DFT (PBEsol) run on CuO₃Sr₂ in No. 71, Ag_Sr defect, 1 in 10 finished: electronic density of states near the Fermi level (within about 0.4 eV) = 0.106 states/eV per atom